Simulation summary

amorphous SiO₂ surface bearing 4.1 OH groups per nm², reaction O-H* + (O)2WCl3* → (O)3WCl2* + HCl (later ligand exchange; following O-H* + WCl5 → O-WCl4* + HCl and then O-H* + O-WCl4* → (O)2WCl3* + HCl; the grafted W is bonded to two O of the surface), periodic surface cell, 1.45 nm² by HSE06-D3(BJ)//r2SCAN+rVV10 with a ωB97M-V cluster correction (remark: r2SCAN+rVV10 missed its lab check on barriers; may be largely strain; one patch of a glass that a learned potential made) => activation barrier 1.34 eV, reverse activation barrier measured from the adsorbed final state 0.57 eV
Cl-passivated 2×1 Si(100) surface with each dimer atom capped by a single Cl, one impact of a neutral 25 eV Ar atom, incident along the normal, aimed at a point 0.1 Å from the highest Si atom, on a line that passes 0.75 Å from Cl 1.9 Å above the top and 0.10 Å from Si at the top, slab at 0 K, depths below the host's highest atom, negative above it by r2SCAN molecular dynamics (remark: one trajectory, not a mean) => slab KE at t = 347.3 fs 7.30 eV, slab KE at t = 431.3 fs 6.53 eV
H/diamond(111) (one H on each outermost C), band of the torsion of CH3 bonded to Si (2 modes per cell) at the reacting site after the step C-H* + SiMe3(NMe2) → C-SiMe3* + HNMe2, supercell cross-section 0.9 nm² by DFT-PBEsol (remark: not checked against measurements; the product may have lower forms; less sure, as it couples to atoms that were held; rough, from few k-points) => IR intensity per cell summed over both in-plane directions 0.2 km/mol
monoclinic (P21/c) HfO2 with Al on 6.25% of the cation sites and compensating vacancies on 1.56% of the O sites, clamped to the polar phase's (001) plane at +2% biaxial strain, in its own lowest orientation, one quasi-random Hf30Al2O63 cell by DFT (r2SCAN) (remark: not checked against measurements) => computed band gap E_g (counting any defect levels) 4.6 eV
amorphous In-Zn mixed oxide with a molar In-to-Zn ratio of 1:3, O atom (bonded to 2 In and 2 Zn; 3.16 Å from the defect) at interstitial H (charge -1; as a hydroxyl; nearest metals Zn at 2.3 Å, Zn at 2.5 Å, Zn at 2.6 Å, In at 2.7 Å and Zn at 3.0 Å) by DFT (r2SCAN) (remark: not checked against measurements; a learned potential made the glass; it may ionize in a larger cell; metals trap two of the electrons, and in HSE06 such forms are almost never as stable as charge +1; without the cell's charged background, about 0.2 eV higher per unit of positive charge; with the core hole its sign may differ) => initial-state O 1s core-level binding energy shift relative to the O average in the defect-free film 0.51 eV, O 1s binding energy shift in the initial-state approximation, relative to the same atom without the defect 0.02 eV
CO on clean AlN(101̄0), molecular adsorption, coverage 1.08 nm⁻² by HSE06-D3//r2SCAN+rVV10 (remark: not checked against measurements) => adsorption energy, negative when adsorption is favourable -0.85 eV
adsorbed CH₃ on Rh(211) by detailed balance with unit sticking on optB88-vdW//rev-vdW-DF2 (remark: the same calculation in rev-vdW-DF2 missed its lab check on binding energies) => log10 k_des (s⁻¹) at 200 °C -7.9, log10 k_des (s⁻¹) at 300 °C -3.7, log10 k_des (s⁻¹) at 400 °C -0.8
gas-phase dissociative ionization e⁻ + SnH2(NCMe) → SnH(NCMe) + H⁺ + 2 e⁻, NCMe: acetonitrile by PBE0-D3(BJ)//ωB97X-D3(BJ) (remark: not checked against measurements) => 0 K thermochemical threshold energy 16.22 eV
InGaZnO₄ (P2/m, no. 10), fluorine incorporated on the oxygen sublattice complexed with fluorine at an interstitial site (F_O–Fᵢ), Ga and Zn ordered in rows, charge +2, spin 1, on the O site with 2 Ga and 2 Zn at a mean 1.99 Å, about C1 symmetry, nucleus: Ga with 5 O at 1.87 to 2.07 Å, 1.94 Å from the atom with the most spin by hybrid DFT (HSE06) (remark: the defect's images may have set the spin's place; the isotropic part lacks core polarization) => smallest-magnitude principal value of the ⁶⁹Ga hyperfine tensor -35.1 MHz, ⁶⁹Ga A-tensor eigenvalue of intermediate magnitude -36.0 MHz, principal value of A(⁶⁹Ga) with the greatest magnitude -36.6 MHz
gas-phase reaction Ru(C6H6) + C6H5OH → RuH(OC6H5)(C6H6), second reactant: a molecular model of a phenolic hydroxyl; surface modeled: an oxidised carbon mask, or a resist by PBE0-D3(BJ)//ωB97X-D3(BJ) (ωB97X-V for some structures) (remark: not checked against measurements; another of the model's groups binds in the highest saddle, which may lie too low) => enthalpic barrier at 298 K from infinitely separated reactants along the triplet reaction path 4.3 kJ mol⁻¹
P42/nmc tetragonal ZrO₂ containing 3.12% cerium on the metal sites, fully relaxed, single Zr₃₁CeO₆₄ SQS by DFT (LDA) (remark: the same calculation in r2SCAN+rVV10 missed its lab check) => ΔE vs. Pca2_1 2.8 meV per formula unit
NaCl-type Al₀.₆₇Sc₀.₃₃N with Gd substituting 8.33% of the cations, fully relaxed, single Al₂₈Sc₁₆Gd₄N₄₈ SQS by DFT (LDA) (remark: the same calculation in r2SCAN+rVV10 missed its lab check) => energy above the wurtzite phase 68.1 meV per formula unit
gas-phase reaction HN(CH3)2 + cyclo[OSiH2OSiH2OSiH2OSiH2] → CH3N(CH3)SiH2OSiH2OSiH2OSiH2OH, second reactant: a molecular model of a siloxane ring of four Si; surface modeled: silica by PW6B95-D3(BJ)//ωB97X-D3(BJ) (remark: not checked against measurements) => enthalpy of the singlet transition state relative to the separated reactants at 298 K 83.9 kJ mol⁻¹
rutile TiO2 with 1 Mg for Ti and 1 O vacancy in 8 formula units, lowest arrangement found, (101) film clamped to the lattice of SnO2, space group P1, the ideal rutile cell's axes by r2SCAN+rVV10 (remark: not checked against measurements; for one orientation of the dopants) => unit-cell dimension a 4.721 Å, b lattice parameter 4.748 Å, c lattice parameter 2.964 Å, volume per f.u. 33.14 Å³, greatest deviation of any interaxial angle from 90° 3.4 degrees
alpha-Al₂O₃ (R3̄c, no. 167), lanthanum incorporated on the aluminum sublattice (LaAl), charge state 0, optimized geometry with off-center La, 1E20 defects/cc, directional average by r2SCAN + T-matrix and Boltzmann transport (remark: this method missed its lab check; may not be converged in the phonon mesh) => phononic thermal conductivity k_ph at 200 K 40.8 W/(m K), phononic thermal conductivity k_ph at 400 K 20.0 W/(m K), phononic thermal conductivity k_ph at 600 K 14.0 W/(m K)
TaH(CH₃)₃Cl···AlH₂Cl product complex formed by gas-phase ligand exchange between Ta(CH₃)₃Cl₂ and AlH₃, total electron spin 0 by r2SCAN-D4//ωB97X-D3(BJ) (remark: not checked against measurements) => H − H(separated reactants) at 298 K -113.1 kJ mol⁻¹
a polycrystalline C11b MoSi2 interconnect line with a 1 nm nonconducting liner, trench twice as deep as wide, 295 K, diffuse walls, grain length three times the conductor's width by r2SCAN + a Boltzmann-Landauer line model (remark: not checked against measurements; some of the line model's inputs missed their lab checks; the grain boundaries' resistance may depend on the cell; the grain boundaries' resistance may not be converged) => line resistance per unit length at 12 nm trench width 7000 Ω/μm
Ru(0001) (clean surface), (2,4-dimethylpentadienyl)(ethylcyclopentadienyl)ruthenium adsorbed, surface cell area 1.01 nm², p = 10 Pa by transition-state theory on r2SCAN+rVV10 (remark: crowded by its periodic images; the adsorbed molecule has a nearly broken bond) => log10 θ_eq of the intact molecule at 250 °C, neglecting reactions 0.0
clean NiSi(010) surface (indexed in Pnma with b as the shortest axis), surface Si atom (bonded to H, 4 Ni and Si; 0.1 Å above the adsorbate-free surface's top heavy atom) beside reacted HBr (split into Br (on Si) and H (on Si)), adsorption density 0.89 nm⁻² by RPBE ΔSCF on r2SCAN+rVV10 geometries (remark: its lab check passed, but had no case like this; the thin slab distorts; the surface is metastable, as it has a lower form; other products may be lower) => Si 2p3/2 core-level binding energy (CLBE, Fermi-level reference, aligned to one measured peak) 99.23 eV, ΔE_B(Si 2p3/2) relative to the substrate line -0.45 eV
amorphous In-Ga oxide (In:Ga = 1:2), In atom (with a share of the trapped electrons; neighbours O at 2.02, 2.12 and 2.19 Å; nearest metal Ga at 2.54 Å; 2.08 Å from the defect) at an O vacancy (charge 0; the missing O was bonded to 1 In and 2 Ga; nearest metals Ga at 1.4 Å, Ga at 2.0 Å, In at 2.1 Å, Ga at 3.4 Å and Ga at 3.4 Å) by DFT (r2SCAN) (remark: not checked against measurements; a learned potential made the glass; with the core hole its sign may differ) => initial-state In 1s core-level binding energy shift relative to the In average in the defect-free film 0.04 eV, In 1s binding energy shift in the initial-state approximation, relative to the same atom without the defect 0.15 eV
TS of the ligand exchange Ir(CH₂CHCH₂)(CO)₃(g) + AlH₃(g) → IrH(CO)₃(g) + AlH₂(CH₂CHCH₂)(g), S = 0 pathway by ωB97X-D3(BJ) => forming Al–C bond length 2.61 Å, Mayer bond order of the incipient Al···C bond 0.31
RuCpEt(CO)2 adsorbed on W(110), with half a layer of O in threefold hollows (2×1), molecular adsorption, coverage 0.88 nm⁻² by r2SCAN+rVV10 => slab deformation energy 0.93 eV, molecular deformation energy on adsorption 3.01 eV, adsorbate-surface interaction energy relative to the deformed fragments -5.50 eV, non-local dispersion part of the adsorption energy -1.07 eV
2H-MoS2 (P63/mmc), P on S's site next to interstitial H, 2H polytype, at the measured lattice, charge 0, C3v symmetry, atom: the defect's P, with 1 H and 3 Mo as neighbours by DFT (r2SCAN) => ω_E (stiffest axis, all other atoms clamped) 580 cm-1, Einstein wavenumber along the intermediate principal axis (all other atoms fixed) 366 cm-1, Einstein wavenumber along the softest principal axis (all other atoms fixed) 364 cm-1
splitting of adsorbed SiH₂Cl into adsorbed SiH₂ and one chlorine adatom on the silicon-terminated (210) face of TiSi (axis lengths b < c < a) by rev-vdW-DF2 => transition-state Si–Cl bond length for the bond being broken 2.75 Å, rigid-slab imaginary frequency at the first-order saddle point, given as a positive number 98 cm-1, net adsorbate charge at the transition state from Bader analysis -0.78 e, ZPE(TS) − ZPE(reactant state) -0.02 eV